DFT results

| formula | functional | remark | result |
|---|---|---|---|
| Pm-3m ScAl3(100) on Pnma PbBr2(001) | r2SCAN+rVV10 with HSE06 band edges | this method failed a lab check: a barrier's change between two metals on one substrate | Schottky barrier Φ_n 0.38 eV |
| Td-WTe2/1L-BiOBr | r2SCAN+rVV10 with HSE06 band edges | this method failed a lab check: a barrier's change between two contacts, against spectra | Schottky barrier Φ_n -0.272 eV |
| Sc3In on InGaAs2(001) | r2SCAN with HSE06 band edges | this method failed its lab check | Schottky barrier Φ_n -0.57 eV; Schottky barrier Φ_p 1.09 eV |
| tetragonal HfH2(101) contact on orthorhombic ZnSb(010) | r2SCAN+rVV10 with HSE06 band edges | this method failed a lab check: a barrier's change between two metals on one substrate | Schottky barrier Φ_n 0.38 eV; Schottky barrier Φ_p 0.19 eV |
| Bi(01-12)/1L-BiOCl | r2SCAN+rVV10 with HSE06 band edges | this method failed a lab check: a barrier's change between two contacts, against spectra | Schottky barrier Φ_n -0.331 eV |
| NiSi/O-terminated diamond(111) contact | r2SCAN with HSE06 band edges | this method failed its lab check | Schottky barrier Φ_n 1.89 eV; Schottky barrier Φ_p 3.41 eV |
| rhombohedral NiS(11-20) contact on SiC(110) (F-43m) | r2SCAN+rVV10 with HSE06 band edges | this method failed a lab check: a barrier's change between two metals on one substrate | Schottky barrier Φ_n 0.51 eV; Schottky barrier Φ_p 1.71 eV |
| Cmcm YGe3(010) on Pbca ZnSb(100) | r2SCAN+rVV10 with HSE06 band edges | this method failed a lab check: a barrier's change between two metals on one substrate | Schottky barrier Φ_n 0.63 eV; Schottky barrier Φ_p -0.05 eV |
| Mg5Ga2 on 3C-SiC(001) | r2SCAN with HSE06 band edges | this method failed its lab check | Schottky barrier Φ_n 0.78 eV; Schottky barrier Φ_p 1.44 eV |
| ZrSiTe/1L-Bi2Te3 | r2SCAN+rVV10 with HSE06 band edges | this method failed a lab check: a barrier's change between two contacts, against spectra | Schottky barrier Φ_n -0.249 eV; Schottky barrier Φ_p 0.687 eV |
| BaSi on In2AsP(001) | r2SCAN with HSE06 band edges | this method failed its lab check | Schottky barrier Φ_n 0.27 eV; Schottky barrier Φ_p 0.48 eV |
| tetragonal TiAl(110) contact on tetragonal Pb2ZrTiO6(110) [perovskite (100)] | r2SCAN+rVV10 with HSE06 band edges | this method failed a lab check: a barrier's change between two metals on one substrate | Schottky barrier Φ_n -0.09 eV; Schottky barrier Φ_p 3.20 eV |
| Pt/In2AsP(001) contact | r2SCAN with HSE06 band edges | this method failed a lab check: a barrier's change between two contacts on one III–V crystal; this method failed a lab check: a barrier's change between two nitrides or other such compounds on Si or Ge | Schottky barrier Φ_n -0.01 eV; Schottky barrier Φ_p 0.77 eV |
| tetragonal TiGa3(112) contact on orthorhombic BiVO4(010) | r2SCAN+rVV10 with HSE06 band edges | this method failed a lab check: a barrier's change between two metals on one substrate | Schottky barrier Φ_n 0.20 eV |
| Pd(111)/1L-BiOI | r2SCAN+rVV10 with HSE06 band edges | this method failed a lab check: a barrier's change between two contacts, against spectra | Schottky barrier Φ_n -0.328 eV |
| Zr/InAlAs2(110) contact | r2SCAN with HSE06 band edges | this method failed a lab check: a barrier's change between two contacts on one III–V crystal; this method failed a lab check: a barrier's change between two nitrides or other such compounds on Si or Ge | Schottky barrier Φ_n 0.35 eV; Schottky barrier Φ_p 1.01 eV |